DFT results

an O vacancy with added H near the interface of amorphous HfO2 on amorphous In2O3, 2.0 Å into the amorphous HfO2 from interface 1; HSE06 (remark: one site in one model; includes a wider rearrangement of the stack; a lower structure may be missing; the passivant doesn't stay bonded at the defect; not checked against measurements); H binding energy relative to interstitial H 5.4 Å into a-HfO2, positive if bound, EF at the VBM of a-In2O3: 0.32 eV; Eb(H) referenced to H interstitial 5.4 Å inside a-HfO2, bound > 0, EF = EC of a-In2O3: 0.32 eV